Calculated properties

Q: What does r²SCAN+SOC give for a nanosheet of molybdenum rhenium sulfide MoReS<sub>4</sub>?
A: The density of electronic states g(E) within roughly 0.2 eV on either side of the Fermi level is 0.442 states/eV per atom.

Task: estimate the GGA-PBEsol result for the calcium palladium germanide CaPd<sub>2</sub>Ge<sub>2</sub> (space group I4/mmm, tetragonal).
Answer: density of electronic states g(E) within roughly 0.2 eV on either side of the Fermi level 0.522 states/eV per atom, intraband plasma frequency ω<sub>p</sub> (isotropic average) 5.375 eV, ħω_p,ab 5.222 eV, Drude ħω_p (c-axis component) 5.669 eV, direction-averaged ρλ 10.87 10⁻¹⁶ Ω m² and bulk resistivity × MFP, basal plane 10.53 10⁻¹⁶ Ω m²